Relaxed structures from a DFT study of Mg on Si's site at the C core of the basal 90° Shockley partial in SiC (P63mc)

They can include metastable forms and reference structures, such as a clean host or a free molecule. Learned potentials proposed many of the starting structures, and made any amorphous part.

The defect in the dipole's cell (C448MgSi447, charge -2), relaxed in r2SCAN:
896
Lattice="19.5304 -20.1947 -1.4829 17.7455 20.1947 1.5496 0 0 12.3107" pbc="T T T"
C 7.017 -2.955 -0.099
Si 5.31 -2.244 -0.099
C 19.102 -17.971 -0.032
Si 20.908 -17.351 -0.032
C 20.984 -15.451 -0.008
C 15.689 -15.426 -0.014
Si 17.465 -14.804 -0.007
Si 22.782 -14.829 -0.001
C 17.499 -12.909 0.014
C 22.815 -12.917 0.025
Si 15.738 -12.278 0.014
Si 21.044 -12.288 0.022
Si 26.388 -12.308 0.048
C 10.429 -10.42 0.022
C 15.736 -10.399 0.032
C 21.051 -10.389 0.04
Si 13.963 -9.781 0.032
Si 19.273 -9.761 0.041
C 8.648 -7.956 0.004
Si 10.42 -7.359 0.034
C 31.811 -5.314 0.028
Si 6.94 -4.824 -0.041
Si 28.178 -4.573 0.037
C 33.733 -2.811 -0.006
C 28.167 -2.599 0.002
Si 31.967 -2.149 -0.022
C 26.398 -10.386 0.053
Si 24.619 -9.744 0.05
C 13.942 -7.905 0.05
C 19.25 -7.864 0.059
C 24.615 -7.825 0.065
C 29.973 -7.819 0.052
Si 15.695 -7.259 0.059
Si 21.021 -7.23 0.066
Si 26.399 -7.175 0.067
C 10.415 -5.519 0.056
C 15.646 -5.377 0.083
C 20.968 -5.338 0.087
C 26.382 -5.252 0.081
Si 12.135 -4.817 0.08
Si 17.39 -4.727 0.089
Si 22.736 -4.692 0.095
C 12.086 -2.936 0.127
C 17.28 -2.836 0.113
C 22.621 -2.798 0.124
Si 10.313 -2.406 0.149
Si 15.479 -2.218 0.122
Si 20.792 -2.187 0.118
Si 26.225 -2.074 0.132
C 15.258 -0.334 0.149
C 20.577 -0.304 0.137
Si 18.768 0.322 0.127
Si 13.416 0.274 0.192
Si 24.046 0.37 0.195
C 25.841 -0.22 0.301
C 9.859 -0.583 0.438
C 8.353 -0.594 1.227
C 29.619 -0.194 1.303
Si 7.899 -2.357 1.444
C 2.889 -0.319 1.442
Si 4.74 0.273 1.365
Si 31.41 0.386 1.426
C 4.943 2.185 1.437
Si 6.801 2.794 1.427
Si 18.248 -17.335 1.509
C 23.656 -15.466 1.537
C 18.328 -15.442 1.529
Si 14.834 -14.778 1.528
Si 20.114 -14.815 1.534
C 14.857 -12.896 1.549
Si 7.766 -7.344 1.535
C 7.778 -5.495 1.516
C 4.428 -2.896 1.459
C 30.996 -2.757 1.53
Si 2.714 -2.211 1.459
Si 34.67 -2.185 1.527
Si 29.208 -2.05 1.501
C 34.874 -0.292 1.491
Si 36.682 0.331 1.504
C 31.585 2.274 1.499
Si 33.362 2.88 1.513
Si 28.166 3.02 1.525
C 6.812 4.718 1.515
C 28.178 4.867 1.541
Si 29.948 5.45 1.539
Si 10.43 10.443 1.544
C 15.799 12.31 1.531
C 21.1 12.281 1.534
Si 17.585 12.932 1.528
Si 22.875 12.894 1.534
Si 12.242 12.977 1.529
C 17.643 14.823 1.507
C 22.911 14.764 1.511
Si 14.1 15.486 1.504
Si 19.438 15.453 1.502
C 19.551 17.347 1.472
Si 17.813 17.995 1.472
C 20.151 -12.913 1.556
C 25.485 -12.927 1.584
Si 13.092 -12.273 1.551
Si 18.385 -12.284 1.556
Si 23.712 -12.291 1.57
C 13.088 -10.409 1.567
C 18.388 -10.395 1.575
C 23.723 -10.382 1.585
Si 11.313 -9.808 1.564
Si 16.614 -9.766 1.575
Si 21.942 -9.753 1.584
Si 27.291 -9.743 1.595
C 11.303 -7.95 1.575
C 16.589 -7.877 1.594
C 21.927 -7.848 1.601
C 27.296 -7.812 1.602
Si 13.052 -7.297 1.59
Si 18.351 -7.243 1.601
Si 23.706 -7.208 1.607
Si 29.079 -7.167 1.59
C 13.019 -5.427 1.615
C 18.296 -5.356 1.623
C 23.665 -5.308 1.627
C 29.091 -5.232 1.577
Si 9.543 -4.919 1.595
Si 14.749 -4.751 1.625
Si 20.053 -4.713 1.63
Si 30.924 -4.658 1.564
Si 25.444 -4.644 1.631
C 10.503 2.09 1.641
C 15.937 2.201 1.647
C 21.249 2.229 1.645
C 26.43 2.389 1.638
Si 12.288 2.762 1.643
Si 17.696 2.836 1.638
Si 22.985 2.876 1.645
C 12.238 4.676 1.603
C 17.614 4.725 1.61
C 22.921 4.759 1.61
Si 8.626 5.3 1.559
Si 14.016 5.329 1.603
Si 19.377 5.364 1.606
Si 24.663 5.43 1.596
C 8.637 7.237 1.557
C 13.993 7.241 1.579
C 19.339 7.256 1.583
C 24.642 7.298 1.577
C 29.954 7.317 1.558
Si 12.205 7.87 1.57
Si 17.557 7.878 1.578
Si 22.868 7.894 1.579
Si 28.179 7.92 1.562
C 12.208 9.785 1.552
C 17.55 9.769 1.557
C 22.856 9.763 1.562
Si 15.776 10.407 1.551
Si 21.089 10.398 1.556
Si 26.396 10.38 1.565
C 9.563 -3.106 1.657
C 14.652 -2.861 1.657
C 19.935 -2.821 1.654
C 25.351 -2.744 1.668
Si 12.861 -2.255 1.674
Si 18.124 -2.201 1.653
Si 23.486 -2.156 1.668
C 17.922 -0.316 1.667
C 23.219 -0.278 1.72
Si 16.103 0.307 1.678
Si 21.418 0.338 1.68
C 12.575 -0.376 1.756
Si 10.659 0.175 1.875
Si 26.623 0.544 1.883
Si 7.52 0.196 2.698
Si 28.831 0.548 2.807
C 5.614 -0.363 2.884
C 19.1 -17.969 3.047
Si 20.905 -17.347 3.047
Si 6.937 -4.845 3.042
C 7.013 -2.985 2.994
Si 5.338 -2.251 2.971
C 32.233 -0.263 2.979
Si 2.059 0.319 2.971
Si 34.035 0.348 3.024
C 7.686 2.115 2.97
C 2.238 2.215 2.989
C 34.204 2.239 3.05
C 29.007 2.394 3.042
Si 4.066 2.821 2.975
Si 30.767 2.942 3.045
Si 5.93 5.348 3.04
C 14.974 14.841 3.046
C 20.286 14.801 3.046
Si 22.071 15.422 3.044
Si 16.78 15.466 3.042
C 16.891 17.362 3.017
C 15.688 -15.425 3.064
C 20.982 -15.449 3.071
Si 17.464 -14.803 3.07
Si 22.779 -14.829 3.077
C 17.499 -12.909 3.091
C 22.813 -12.918 3.103
Si 15.737 -12.277 3.092
Si 21.043 -12.288 3.1
Si 26.388 -12.309 3.126
C 10.428 -10.419 3.1
C 15.736 -10.399 3.11
C 21.051 -10.389 3.118
C 26.4 -10.387 3.132
Si 13.962 -9.78 3.109
Si 19.273 -9.761 3.118
Si 24.619 -9.745 3.128
C 8.647 -7.954 3.081
C 13.942 -7.903 3.126
C 19.25 -7.864 3.137
C 24.615 -7.826 3.143
C 29.973 -7.82 3.13
Si 10.419 -7.356 3.113
Si 15.695 -7.259 3.136
Si 21.021 -7.23 3.143
Si 26.399 -7.175 3.144
C 10.414 -5.515 3.137
C 31.811 -5.314 3.106
Si 28.178 -4.573 3.114
C 33.732 -2.811 3.072
C 28.167 -2.599 3.079
Si 31.967 -2.149 3.056
Si 9.535 2.69 3.131
C 9.528 4.636 3.118
C 14.936 4.71 3.148
C 20.275 4.736 3.15
C 25.545 4.83 3.136
C 30.812 4.815 3.072
Si 11.317 5.296 3.13
Si 16.706 5.352 3.144
Si 22.029 5.381 3.145
Si 27.3 5.465 3.091
C 11.311 7.226 3.109
C 16.671 7.251 3.12
C 21.995 7.265 3.121
C 27.294 7.324 3.099
Si 9.53 7.87 3.095
Si 14.883 7.872 3.114
Si 20.219 7.883 3.118
Si 25.519 7.912 3.112
C 9.538 9.797 3.085
C 14.882 9.773 3.094
C 20.207 9.765 3.098
C 25.511 9.769 3.105
Si 13.105 10.419 3.088
Si 18.438 10.403 3.092
Si 23.738 10.387 3.098
C 13.126 12.332 3.071
C 18.456 12.297 3.071
C 23.739 12.256 3.079
Si 14.92 12.946 3.066
Si 20.235 12.919 3.069
C 15.646 -5.377 3.159
C 20.968 -5.338 3.164
C 26.382 -5.252 3.159
Si 12.135 -4.816 3.157
Si 17.391 -4.727 3.166
Si 22.737 -4.692 3.172
C 12.085 -2.935 3.205
C 17.279 -2.836 3.19
C 22.621 -2.798 3.202
Si 10.314 -2.404 3.218
Si 15.479 -2.218 3.197
Si 20.793 -2.187 3.195
Si 26.224 -2.074 3.21
C 15.258 -0.334 3.225
C 20.578 -0.304 3.215
Si 18.769 0.322 3.204
C 13.245 2.172 3.195
C 18.605 2.215 3.181
C 23.866 2.259 3.19
Si 15.013 2.815 3.18
Si 20.354 2.851 3.178
Si 25.569 2.97 3.175
Si 13.42 0.277 3.264
Si 24.046 0.37 3.273
C 25.841 -0.219 3.379
C 9.905 -0.574 3.529
C 8.307 -0.542 4.181
C 29.618 -0.194 4.381
Si 4.767 0.288 4.441
C 4.437 -2.877 4.529
Si 7.89 -2.377 4.514
Si 2.716 -2.213 4.531
C 2.925 -0.319 4.497
Si 31.409 0.386 4.503
C 4.938 2.185 4.512
Si 6.783 2.767 4.509
C 17.988 19.891 4.533
Si 18.246 -17.333 4.586
C 23.657 -15.469 4.613
C 18.327 -15.441 4.606
Si 14.834 -14.778 4.606
Si 20.112 -14.813 4.612
C 14.857 -12.896 4.627
C 20.15 -12.912 4.634
Si 13.092 -12.273 4.628
Si 18.384 -12.284 4.634
Si 23.713 -12.295 4.647
C 13.088 -10.409 4.644
Si 11.313 -9.808 4.642
Si 7.767 -7.347 4.614
C 7.78 -5.498 4.597
Si 30.924 -4.658 4.642
C 30.996 -2.757 4.608
Si 34.668 -2.185 4.605
Si 29.207 -2.05 4.578
C 34.871 -0.291 4.571
Si 36.678 0.332 4.584
C 31.585 2.274 4.576
Si 33.361 2.881 4.59
Si 28.166 3.02 4.603
C 6.818 4.686 4.575
C 28.178 4.867 4.618
Si 8.625 5.287 4.638
Si 29.948 5.45 4.616
C 8.635 7.227 4.633
C 29.954 7.317 4.636
Si 12.202 7.864 4.647
Si 28.179 7.921 4.639
C 12.207 9.782 4.629
C 17.55 9.77 4.635
C 22.856 9.763 4.64
Si 10.429 10.442 4.622
Si 15.776 10.407 4.629
Si 21.089 10.397 4.634
Si 26.396 10.381 4.642
C 15.799 12.309 4.609
C 21.1 12.28 4.612
Si 17.585 12.932 4.606
Si 22.873 12.889 4.613
Si 12.242 12.977 4.607
C 17.642 14.823 4.585
C 22.91 14.756 4.591
Si 14.099 15.486 4.582
Si 19.437 15.453 4.58
C 19.547 17.345 4.553
Si 17.81 17.996 4.552
C 25.487 -12.938 4.656
C 18.388 -10.394 4.653
C 23.725 -10.385 4.662
Si 16.613 -9.766 4.653
Si 21.942 -9.754 4.661
Si 27.292 -9.742 4.673
C 11.303 -7.95 4.652
C 16.589 -7.877 4.671
C 21.927 -7.849 4.679
C 27.296 -7.812 4.68
Si 13.053 -7.298 4.667
Si 18.351 -7.243 4.678
Si 23.706 -7.208 4.685
Si 29.08 -7.167 4.668
C 13.021 -5.428 4.692
C 18.296 -5.356 4.7
C 23.665 -5.308 4.705
C 29.091 -5.232 4.655
Si 9.541 -4.914 4.673
Si 14.751 -4.752 4.702
Si 20.053 -4.713 4.707
Si 25.444 -4.644 4.709
C 9.558 -3.088 4.735
C 14.655 -2.861 4.734
C 19.936 -2.821 4.731
C 25.351 -2.744 4.746
Si 18.126 -2.201 4.729
Si 23.486 -2.156 4.746
C 17.924 -0.317 4.744
C 10.511 2.088 4.722
C 15.939 2.202 4.724
C 21.249 2.229 4.722
C 26.43 2.389 4.716
Si 12.298 2.765 4.721
Si 17.698 2.836 4.715
Si 22.985 2.876 4.722
C 12.237 4.674 4.68
C 17.615 4.725 4.688
C 22.921 4.759 4.688
Si 14.017 5.329 4.68
Si 19.377 5.364 4.684
Si 24.663 5.43 4.673
C 13.992 7.24 4.656
C 19.339 7.256 4.66
C 24.642 7.298 4.655
Si 17.557 7.879 4.656
Si 22.868 7.894 4.656
Si 12.866 -2.259 4.751
C 12.587 -0.378 4.833
C 23.219 -0.278 4.798
Si 16.107 0.308 4.754
Si 21.417 0.338 4.758
Si 10.705 0.182 4.961
Si 26.623 0.544 4.961
Si 7.495 0.213 5.804
Si 28.831 0.548 5.885
C 5.617 -0.357 5.963
Si 2.079 0.319 6.043
C 7.683 2.115 6.046
C 19.101 -17.969 6.122
Si 20.906 -17.347 6.125
C 15.688 -15.425 6.142
C 20.983 -15.45 6.147
Si 17.464 -14.803 6.148
Si 6.939 -4.844 6.122
C 7.018 -2.976 6.073
C 33.731 -2.811 6.149
Si 5.339 -2.251 6.056
Si 31.966 -2.149 6.133
C 32.231 -0.262 6.056
Si 34.031 0.349 6.102
C 2.24 2.213 6.064
C 34.203 2.239 6.127
C 29.007 2.394 6.12
Si 4.063 2.821 6.06
Si 30.767 2.942 6.123
Si 5.933 5.333 6.114
C 13.126 12.331 6.148
C 18.458 12.298 6.148
Si 14.92 12.945 6.144
Si 20.236 12.92 6.146
C 14.974 14.841 6.124
C 20.289 14.805 6.124
Si 22.075 15.426 6.119
Si 16.779 15.466 6.12
C 16.89 17.362 6.096
Si 22.78 -14.83 6.156
C 17.499 -12.909 6.169
C 22.814 -12.919 6.179
Si 15.737 -12.278 6.17
Si 21.043 -12.288 6.177
Si 26.388 -12.31 6.201
C 10.429 -10.42 6.178
C 15.736 -10.399 6.187
C 21.052 -10.39 6.196
C 26.4 -10.388 6.207
Si 13.963 -9.781 6.186
Si 19.273 -9.761 6.196
Si 24.619 -9.745 6.205
C 8.649 -7.956 6.159
C 13.943 -7.905 6.203
C 19.25 -7.864 6.215
C 24.615 -7.826 6.22
C 29.973 -7.82 6.207
Si 10.42 -7.356 6.19
Si 15.696 -7.26 6.213
Si 21.021 -7.23 6.221
Si 26.399 -7.175 6.222
C 10.414 -5.511 6.211
C 15.648 -5.378 6.236
C 20.968 -5.338 6.242
C 26.382 -5.252 6.236
C 31.811 -5.315 6.183
Si 12.139 -4.82 6.235
Si 17.392 -4.728 6.243
Si 22.736 -4.692 6.25
Si 28.178 -4.573 6.192
C 28.167 -2.599 6.157
Si 9.543 2.686 6.215
C 9.527 4.63 6.196
C 14.936 4.71 6.225
C 20.275 4.736 6.228
C 25.545 4.83 6.213
C 30.812 4.815 6.15
Si 11.317 5.294 6.21
Si 16.706 5.352 6.221
Si 22.029 5.381 6.222
Si 27.3 5.465 6.168
C 11.31 7.223 6.188
C 16.671 7.251 6.198
C 21.995 7.265 6.199
C 27.294 7.324 6.177
Si 9.529 7.867 6.173
Si 14.883 7.871 6.192
Si 20.219 7.883 6.196
Si 25.519 7.912 6.189
C 9.537 9.795 6.161
C 14.882 9.773 6.171
C 20.207 9.765 6.176
C 25.511 9.77 6.182
Si 13.104 10.417 6.165
Si 18.438 10.404 6.17
Si 23.738 10.386 6.176
C 23.74 12.255 6.157
C 12.09 -2.939 6.28
C 17.283 -2.837 6.266
C 22.621 -2.798 6.28
Si 10.322 -2.406 6.299
Si 15.485 -2.22 6.273
Si 20.792 -2.187 6.273
Si 26.224 -2.074 6.287
C 15.266 -0.335 6.301
C 20.577 -0.304 6.293
Si 13.435 0.275 6.344
Si 18.768 0.322 6.282
C 13.247 2.17 6.273
C 18.605 2.214 6.259
C 23.866 2.259 6.268
Si 15.015 2.815 6.259
Si 20.354 2.85 6.256
Si 25.569 2.97 6.253
Si 24.046 0.369 6.35
C 25.84 -0.219 6.456
C 9.917 -0.572 6.579
C 8.331 -0.547 7.212
C 29.618 -0.194 7.459
Si 4.775 0.288 7.54
C 4.437 -2.876 7.605
Si 7.897 -2.373 7.605
Si 2.717 -2.213 7.61
C 2.931 -0.319 7.573
C 34.871 -0.291 7.643
Si 31.409 0.386 7.581
C 4.94 2.184 7.593
Si 6.782 2.768 7.603
C 19.552 17.348 7.628
Si 17.812 17.996 7.628
C 18.002 19.891 7.603
Si 18.248 -17.335 7.664
C 23.657 -15.469 7.69
C 18.328 -15.442 7.684
Si 14.834 -14.778 7.684
Si 20.114 -14.815 7.69
C 14.857 -12.896 7.705
C 20.151 -12.913 7.712
C 25.485 -12.929 7.728
Si 13.092 -12.273 7.706
Si 18.385 -12.285 7.712
Si 23.712 -12.292 7.723
C 13.088 -10.409 7.722
C 18.388 -10.395 7.73
C 23.723 -10.383 7.74
Si 11.313 -9.808 7.719
Si 16.614 -9.766 7.731
Si 21.942 -9.753 7.739
C 11.303 -7.95 7.728
C 16.589 -7.877 7.749
Si 7.768 -7.349 7.692
Si 13.054 -7.301 7.743
Si 29.079 -7.168 7.745
C 7.781 -5.5 7.673
C 29.091 -5.232 7.733
Si 30.923 -4.658 7.719
C 30.996 -2.757 7.686
Si 34.668 -2.185 7.681
Si 29.207 -2.05 7.656
Si 36.678 0.333 7.655
C 31.585 2.274 7.654
Si 33.361 2.881 7.668
Si 28.166 3.02 7.681
C 6.818 4.686 7.651
C 28.178 4.867 7.696
Si 8.625 5.287 7.718
Si 29.949 5.45 7.694
C 8.635 7.227 7.71
C 13.991 7.24 7.733
C 19.339 7.256 7.738
C 24.643 7.298 7.732
C 29.954 7.317 7.714
Si 12.202 7.864 7.725
Si 17.557 7.879 7.733
Si 22.868 7.894 7.734
Si 28.179 7.92 7.717
C 12.207 9.781 7.706
C 17.55 9.77 7.712
C 22.856 9.763 7.717
Si 10.429 10.441 7.699
Si 15.776 10.407 7.706
Si 21.089 10.397 7.711
Si 26.397 10.38 7.72
C 15.8 12.31 7.686
C 21.1 12.281 7.69
Si 17.586 12.932 7.683
Si 22.874 12.89 7.691
Si 12.242 12.977 7.684
C 17.643 14.823 7.662
C 22.91 14.762 7.667
Si 14.099 15.486 7.659
Si 19.438 15.453 7.657
Si 27.291 -9.743 7.75
C 21.927 -7.848 7.757
C 27.296 -7.813 7.757
Si 18.351 -7.243 7.756
Si 23.706 -7.208 7.762
C 13.025 -5.433 7.767
C 18.296 -5.356 7.778
C 23.664 -5.308 7.782
Si 9.542 -4.915 7.752
Si 14.754 -4.754 7.779
Si 20.053 -4.714 7.785
Si 25.444 -4.644 7.786
C 9.565 -3.089 7.812
C 14.663 -2.864 7.808
C 19.936 -2.821 7.809
C 25.35 -2.744 7.823
Si 12.877 -2.267 7.827
Si 18.125 -2.202 7.808
Si 23.486 -2.156 7.823
C 17.923 -0.317 7.822
Si 16.105 0.307 7.834
Si 21.417 0.338 7.836
C 10.513 2.078 7.799
C 15.938 2.201 7.803
C 21.249 2.229 7.8
C 26.43 2.389 7.793
Si 12.297 2.763 7.8
Si 17.697 2.835 7.794
Si 22.985 2.876 7.8
C 12.236 4.673 7.758
C 17.614 4.725 7.765
C 22.921 4.759 7.765
Si 14.016 5.328 7.758
Si 19.377 5.364 7.762
Si 24.663 5.43 7.751
C 12.602 -0.385 7.903
C 23.219 -0.278 7.875
Si 10.733 0.161 8.024
Si 26.623 0.544 8.038
Si 7.532 0.203 8.893
Si 28.831 0.548 8.963
C 7.006 -2.997 9.142
Si 5.34 -2.258 9.14
C 5.633 -0.365 9.054
C 32.233 -0.262 9.134
Si 2.062 0.32 9.113
C 7.686 2.117 9.127
C 2.24 2.214 9.139
Si 4.069 2.818 9.148
C 19.102 -17.971 9.2
Si 20.909 -17.351 9.203
C 20.985 -15.452 9.225
C 15.689 -15.426 9.219
Si 17.465 -14.804 9.226
Si 22.783 -14.83 9.234
C 17.499 -12.909 9.247
Si 15.738 -12.278 9.247
C 8.648 -7.956 9.237
Si 6.934 -4.852 9.198
C 33.732 -2.811 9.226
C 28.167 -2.599 9.235
Si 31.967 -2.149 9.211
Si 34.034 0.348 9.179
C 34.204 2.239 9.205
C 29.007 2.394 9.198
Si 30.767 2.942 9.201
C 30.812 4.815 9.228
Si 5.93 5.344 9.19
Si 27.3 5.465 9.246
C 9.538 9.796 9.238
C 14.882 9.773 9.248
Si 13.105 10.419 9.242
Si 18.438 10.403 9.247
C 13.126 12.332 9.225
C 18.457 12.298 9.226
C 23.74 12.254 9.233
Si 14.92 12.945 9.221
Si 20.236 12.92 9.224
C 14.974 14.841 9.201
C 20.289 14.805 9.201
Si 22.075 15.425 9.199
Si 16.779 15.466 9.197
C 16.89 17.362 9.17
C 22.815 -12.918 9.257
Si 21.044 -12.288 9.255
Si 26.388 -12.31 9.278
C 10.429 -10.42 9.255
C 15.736 -10.399 9.265
C 21.052 -10.39 9.274
C 26.399 -10.387 9.285
Si 13.963 -9.781 9.265
Si 19.273 -9.761 9.274
Si 24.619 -9.745 9.283
C 13.942 -7.905 9.282
C 19.25 -7.864 9.292
C 24.615 -7.826 9.298
C 29.973 -7.819 9.285
Si 10.421 -7.357 9.267
Si 15.695 -7.26 9.292
Si 21.021 -7.23 9.299
Si 26.399 -7.175 9.3
C 10.418 -5.515 9.287
C 15.646 -5.378 9.315
C 20.968 -5.338 9.32
C 26.382 -5.252 9.314
C 31.811 -5.314 9.261
Si 12.147 -4.828 9.312
Si 17.391 -4.728 9.322
Si 22.736 -4.692 9.328
Si 28.178 -4.573 9.27
C 17.281 -2.837 9.345
C 18.605 2.214 9.337
C 23.866 2.259 9.345
Si 9.538 2.685 9.295
Si 15.011 2.813 9.337
Si 20.354 2.85 9.334
Si 25.569 2.97 9.33
C 9.527 4.632 9.273
C 14.935 4.709 9.302
C 20.275 4.736 9.305
C 25.545 4.83 9.291
Si 11.316 5.294 9.289
Si 16.706 5.351 9.299
Si 22.029 5.381 9.3
C 11.311 7.225 9.266
C 16.671 7.251 9.275
C 21.995 7.265 9.277
C 27.295 7.324 9.254
Si 9.53 7.869 9.25
Si 14.883 7.871 9.269
Si 20.219 7.883 9.273
Si 25.519 7.912 9.267
C 20.207 9.765 9.253
C 25.511 9.769 9.26
Si 23.738 10.386 9.253
C 12.115 -2.959 9.354
C 22.621 -2.798 9.357
Si 10.357 -2.425 9.37
Si 15.481 -2.22 9.354
Si 20.792 -2.187 9.351
Si 26.224 -2.074 9.365
C 15.259 -0.336 9.381
C 20.577 -0.304 9.37
Si 13.421 0.272 9.431
Si 18.768 0.322 9.36
Si 24.046 0.369 9.428
C 13.242 2.168 9.352
C 25.84 -0.22 9.534
C 9.989 -0.613 9.604
C 8.468 -0.644 10.137
C 29.619 -0.194 10.537
Si 7.927 -2.358 10.641
C 2.893 -0.319 10.629
Si 4.747 0.272 10.636
Si 18.248 -17.336 10.742
C 4.426 -2.896 10.674
Si 2.714 -2.212 10.682
Si 29.208 -2.05 10.734
C 34.874 -0.292 10.723
Si 36.683 0.331 10.735
Si 31.41 0.386 10.659
C 4.947 2.182 10.676
C 31.585 2.274 10.732
Si 6.805 2.787 10.709
Si 33.362 2.88 10.746
C 6.812 4.714 10.716
C 17.642 14.822 10.739
C 22.907 14.751 10.743
Si 14.099 15.486 10.737
Si 19.436 15.453 10.735
C 19.547 17.346 10.702
Si 17.81 17.996 10.703
C 17.99 19.891 10.672
C 23.659 -15.468 10.769
C 18.329 -15.442 10.762
Si 14.834 -14.778 10.762
Si 20.115 -14.815 10.767
C 14.857 -12.896 10.783
C 20.152 -12.913 10.789
C 25.487 -12.93 10.811
Si 13.092 -12.273 10.784
Si 18.385 -12.285 10.79
Si 23.714 -12.293 10.802
C 13.088 -10.41 10.8
C 18.388 -10.395 10.808
C 23.724 -10.383 10.817
Si 11.313 -9.808 10.797
Si 16.614 -9.766 10.809
Si 21.942 -9.754 10.817
Si 27.291 -9.743 10.828
C 11.303 -7.951 10.806
C 16.588 -7.877 10.828
C 21.927 -7.848 10.835
C 27.295 -7.812 10.835
Si 7.767 -7.346 10.77
Si 13.053 -7.3 10.824
Si 18.351 -7.243 10.834
Si 23.706 -7.208 10.84
Si 29.079 -7.168 10.823
C 7.782 -5.498 10.751
C 29.091 -5.232 10.81
Si 9.546 -4.917 10.829
Si 30.924 -4.658 10.797
C 30.996 -2.757 10.763
Si 34.67 -2.185 10.759
Si 28.166 3.02 10.758
C 12.236 4.673 10.836
C 17.614 4.725 10.843
C 22.921 4.759 10.843
C 28.178 4.867 10.774
Si 8.626 5.296 10.798
Si 14.015 5.327 10.834
Si 19.376 5.364 10.839
Si 24.663 5.43 10.829
Si 29.948 5.45 10.772
C 8.637 7.235 10.787
C 13.993 7.24 10.81
C 19.339 7.256 10.816
C 24.642 7.298 10.81
C 29.954 7.317 10.792
Si 12.205 7.869 10.802
Si 17.557 7.878 10.811
Si 22.868 7.894 10.812
Si 28.179 7.92 10.795
C 12.208 9.785 10.782
C 17.55 9.769 10.79
C 22.856 9.763 10.795
Si 10.429 10.442 10.777
Si 15.776 10.407 10.784
Si 21.088 10.396 10.789
Si 26.397 10.38 10.798
C 15.799 12.309 10.763
C 21.098 12.278 10.767
Si 17.585 12.932 10.761
Si 22.872 12.886 10.767
Si 12.242 12.977 10.762
C 13.023 -5.433 10.851
C 18.296 -5.356 10.857
C 23.664 -5.308 10.86
Si 14.751 -4.753 10.859
Si 20.052 -4.713 10.863
Si 25.444 -4.644 10.864
C 9.582 -3.1 10.883
C 14.657 -2.863 10.891
C 19.935 -2.821 10.887
C 25.35 -2.744 10.901
Si 12.866 -2.259 10.909
Si 18.124 -2.202 10.886
Si 23.486 -2.156 10.901
C 17.922 -0.317 10.9
Si 16.103 0.306 10.913
Si 21.417 0.338 10.914
C 10.494 2.088 10.878
C 15.937 2.201 10.881
C 21.249 2.229 10.878
C 26.43 2.389 10.871
Si 12.285 2.759 10.878
Si 17.696 2.835 10.871
Si 22.985 2.876 10.878
C 12.578 -0.381 10.993
C 23.219 -0.278 10.953
Si 10.647 0.174 11.1
Si 26.623 0.544 11.116
Mg 7.478 0.223 11.896
Si 28.831 0.548 12.04
C 5.418 -0.425 12.147
C 32.234 -0.263 12.211
Si 2.074 0.312 12.199
C 2.242 2.21 12.22
C 7.717 2.31 12.228
Si 4.07 2.816 12.219
C 16.891 17.362 12.249
Si 34.035 0.348 12.257
C 34.204 2.239 12.282
C 29.008 2.394 12.276
Si 30.767 2.942 12.278
C 30.812 4.815 12.305
Si 5.936 5.341 12.272
Si 27.3 5.465 12.324
C 11.319 7.238 12.343
C 27.295 7.324 12.332
Si 9.532 7.871 12.328
Si 14.883 7.871 12.347
Si 25.519 7.912 12.345
C 9.538 9.798 12.316
C 14.882 9.773 12.326
C 20.207 9.765 12.331
C 25.511 9.769 12.338
Si 13.104 10.419 12.32
Si 18.437 10.403 12.325
Si 23.738 10.387 12.331
C 13.126 12.332 12.303
C 18.456 12.297 12.304
C 23.74 12.255 12.312
Si 14.92 12.946 12.299
Si 20.234 12.918 12.302
C 14.974 14.841 12.279
C 20.286 14.801 12.278
Si 22.07 15.421 12.271
Si 16.78 15.466 12.275
C 13.241 2.17 12.428
C 18.605 2.214 12.414
C 23.866 2.259 12.423
Si 9.514 2.729 12.368
Si 15.009 2.814 12.414
Si 20.354 2.85 12.411
Si 25.569 2.97 12.408
C 9.552 4.673 12.353
C 14.935 4.71 12.38
C 20.275 4.736 12.383
C 25.545 4.83 12.369
Si 11.323 5.312 12.366
Si 16.705 5.351 12.377
Si 22.029 5.381 12.378
C 16.671 7.251 12.353
C 21.995 7.265 12.354
Si 20.219 7.883 12.351
C 17.996 19.89 13.757
